- Si3B2N6 in P31m, trigonal: DFT (PBE) calculated energy gap 2.85 eV